At the r2SCAN0 level, Rb2Sb2SSe3 in P1, #1 shows a calculated width of the largest electronic gap close to E_F of 3.007 eV and a calculated energy gap between occupied and unoccupied states of 3.007 eV.
At the DFT-r2SCAN level, the (110) facet of half-Heusler RuHfSb (slab thickness = 13.2 Å) shows a surface energy σ of 1.54 J/m².
At the r2SCAN+SOC level, the (11-20) facet of tantalum niobium tungsten carbide TaNb2WC4 in R3m, #160 (slab thickness = 7.8 Å) shows a work function of 4.02 eV.
According to r2SCAN+rVV10+SOC, substitutional indium on the gallium site (next to 2 N) in Ga3NAs2 in C222_1, #20 (on 1 of 12 sublattice sites) has a substitution energy E_sub of 0.41 eV.
According to DFT-HSE06, a neutral Mg-on-Pd antisite in MgPd2Au5 in Pbam (32-atom cell) has a D(E) averaged from about 0.4 eV below to about 0.4 eV above E_F of 0.228 states/eV per atom.
At the DFT-PBEsol level, a (010) film of Ta5Sn (about 14 Å thick ({110} on the underlying cubic axes), with Nb for the outermost Ta) shows a mean nearest-neighbour (NN) spacing of 2.811 Å, a z_max − z_min of the atomic positions of 11.30 Å and a distance from a substituent to the closest unsubstituted atom of the slab of 2.743 Å.
At the HSE12s level, the barium silver tin germanide Ba2Ag4SnGe3 in P-4m2, #115 shows a D(E) averaged from about 0.4 eV below to about 0.4 eV above E_F of 0.448 states/eV per atom.
According to HSEsol, the (11-20) facet of rubidium nickel tribromide (RbNiBr3) in P6_3/mmc, #194 (slab thickness = 10.9 Å) (remark: not the ground state) has a maximum local spin moment of 1.631 Bohr magnetons.